DFT results

Al3Sc [Pm-3m], Sb diffusing by the vacancy mechanism, on Al's site, paired with a vacancy of Al / optB86b-vdW on r2SCAN geometries (remark: the same calculation in r2SCAN missed its lab check) / activation energy for diffusion with a frozen-in vacancy concentration: 0.62 eV
TiC [Fm-3m], Ge migration by the vacancy mechanism, on C's site, paired with a vacancy of C / optB86b-vdW on r2SCAN geometries (remark: the same calculation in r2SCAN missed its lab check) / activation energy for diffusion with a frozen-in vacancy concentration: 2.57 eV
RuTi [Pm-3m], Mn migration by the vacancy mechanism, on Ti's site, paired with a vacancy of Ti / RPBE on r2SCAN geometries (remark: the same calculation in r2SCAN missed its lab check; may not be converged with the cell's size; an upper bound; a lower path may be missing) / activation energy for diffusion with a frozen-in vacancy concentration: 2.63 eV
W2C [P-31m], Na diffusing by the vacancy mechanism, on W's site, paired with a vacancy of W / optB86b-vdW on r2SCAN geometries (remark: the same calculation in r2SCAN missed its lab check) / activation energy for diffusion with a frozen-in vacancy concentration: 3.10 eV
TiTaN2 [I41/amd], Bi–vacancy pair moving on the N sublattice, an ordered alloy / RPBE on r2SCAN geometries (remark: the same calculation in r2SCAN missed its lab check) / activation energy for diffusion with a frozen-in vacancy concentration: 1.67 eV
ZrB2 [P6/mmm], Fe diffusing by the vacancy mechanism, on Zr's site, paired with a vacancy of Zr / PBEsol on r2SCAN geometries (remark: the same calculation in r2SCAN missed its lab check; may not be converged with the cell's size) / activation energy for diffusion with a frozen-in vacancy concentration: 4.75 eV
Ti2AlC [P63/mmc], Y diffusing by the vacancy mechanism, on Al's site, paired with a vacancy of Al / RPBE on r2SCAN geometries (remark: the same calculation in r2SCAN missed its lab check) / activation energy for diffusion with a frozen-in vacancy concentration: 0.83 eV
V2N [P-31m], Be migration by the vacancy mechanism, on V's site, paired with a vacancy of V / optB86b-vdW on r2SCAN geometries (remark: the same calculation in r2SCAN missed its lab check; a structure wasn't relaxed in its final electronic state) / activation energy for diffusion with a frozen-in vacancy concentration: 2.08 eV
MoN [Pnma], Li migration by the vacancy mechanism, on Mo's site, paired with a vacancy of Mo, axes b < c < a / r2SCAN meta-GGA (remark: this method missed its lab check; the perfect host can distort, which makes this less sure; a structure wasn't relaxed in its final electronic state) / activation energy for diffusion with a frozen-in vacancy concentration: 2.37 eV
Ni2Al3 [P-3m1], Na diffusing by the vacancy mechanism, on Al's site, paired with a vacancy of Al / PBEsol on r2SCAN geometries (remark: the same calculation in r2SCAN missed its lab check; an upper bound) / activation energy for diffusion with a frozen-in vacancy concentration: 0.58 eV
Ni3Si [Pm-3m], W diffusing by the vacancy mechanism, on Ni's site, paired with a vacancy of Ni / r2SCAN meta-GGA (remark: this method missed its lab check; an upper bound) / activation energy for diffusion with a frozen-in vacancy concentration: 0.76 eV
Mo3Al [Pm-3n], Ge diffusing by the vacancy mechanism, starting from Ge on Mo's site and a vacancy of Mo, whose lowest pair has Ge moved to Al's site / RPBE on r2SCAN geometries (remark: the same calculation in r2SCAN missed its lab check; an upper bound) / activation energy for diffusion with a frozen-in vacancy concentration: 1.61 eV
TaC [Fm-3m], Os diffusing by the vacancy mechanism, on C's site, paired with a vacancy of C / r2SCAN meta-GGA (remark: this method missed its lab check) / activation energy for diffusion with a frozen-in vacancy concentration: 2.59 eV
RhAl [Pm-3m], Co diffusing by the vacancy mechanism, on Al's site, paired with a vacancy of Al / PBEsol on r2SCAN geometries (remark: the same calculation in r2SCAN missed its lab check) / activation energy for diffusion with a frozen-in vacancy concentration: 2.77 eV
RhSi [Pnma], Sc diffusing by the vacancy mechanism, on Rh's site, paired with a vacancy of Rh, axes b < a < c / optB86b-vdW on r2SCAN geometries (remark: the same calculation in r2SCAN missed its lab check; an upper bound) / activation energy for diffusion with a frozen-in vacancy concentration: 2.52 eV
TiSi [Pnma], Au diffusing by the vacancy mechanism, on Ti's site, paired with a vacancy of Ti, axes b < c < a / r2SCAN meta-GGA (remark: this method missed its lab check) / activation energy for diffusion with a frozen-in vacancy concentration: 2.75 eV
IrAl [Pm-3m], Ag diffusing by the vacancy mechanism, on Ir's site, paired with a vacancy of Ir / optB86b-vdW on r2SCAN geometries (remark: the same calculation in r2SCAN missed its lab check; an upper bound) / activation energy for diffusion with a frozen-in vacancy concentration: 4.36 eV
TiAl3 [I4/mmm], Ru diffusing by the vacancy mechanism, starting from Ru on Al's site and a vacancy of Al, whose lowest pair has Ru moved to Ti's site / r2SCAN meta-GGA (remark: this method missed its lab check; an upper bound) / activation energy for diffusion with a frozen-in vacancy concentration: 0.86 eV
Ti2CN [I41/amd], Mg–vacancy pair moving on the Ti sublattice, an ordered alloy / r2SCAN meta-GGA (remark: this method missed its lab check) / activation energy for diffusion with a frozen-in vacancy concentration: 4.40 eV
MoC [P-6m2], Ir diffusing by the vacancy mechanism, on Mo's site, paired with a vacancy of Mo / optB86b-vdW on r2SCAN geometries (remark: the same calculation in r2SCAN missed its lab check) / activation energy for diffusion with a frozen-in vacancy concentration: 3.03 eV
Nb2N [P-31m], Au diffusing by the vacancy mechanism, on Nb's site, paired with a vacancy of Nb / r2SCAN meta-GGA (remark: this method missed its lab check) / activation energy for diffusion with a frozen-in vacancy concentration: 2.91 eV
NbC [Fm-3m], Ni diffusing by the vacancy mechanism, on C's site, paired with a vacancy of C / RPBE on r2SCAN geometries (remark: the same calculation in r2SCAN missed its lab check; the ideal crystal is unstable in this method) / activation energy for diffusion with a frozen-in vacancy concentration: 2.40 eV
Mo2C [Pbcn], Rh diffusing by the vacancy mechanism, on Mo's site, paired with a vacancy of Mo, axes a < c < b / PBEsol on r2SCAN geometries (remark: the same calculation in r2SCAN missed its lab check) / activation energy for diffusion with a frozen-in vacancy concentration: 2.46 eV
NbSi2 [P6222], Pt diffusing by the vacancy mechanism, on Si's site, paired with a vacancy of Si / PBEsol on r2SCAN geometries (remark: the same calculation in r2SCAN missed its lab check) / activation energy for diffusion with a frozen-in vacancy concentration: 0.59 eV
ScAl [Pm-3m], Ag diffusing by the vacancy mechanism, on Al's site, paired with a vacancy of Al / r2SCAN meta-GGA (remark: this method missed its lab check; the whole cell distorts, so it may depend on the cell's size; an upper bound) / activation energy for diffusion with a frozen-in vacancy concentration: 2.73 eV
MoSi2 [I4/mmm], Pd diffusing by the vacancy mechanism, on Mo's site, paired with a vacancy of Mo / r2SCAN meta-GGA (remark: this method missed its lab check; may not be converged with the cell's size; an upper bound) / activation energy for diffusion with a frozen-in vacancy concentration: 5.97 eV
ZrN [Fm-3m], Os diffusing by the vacancy mechanism, on N's site, paired with a vacancy of N / r2SCAN meta-GGA (remark: this method missed its lab check) / activation energy for diffusion with a frozen-in vacancy concentration: 3.19 eV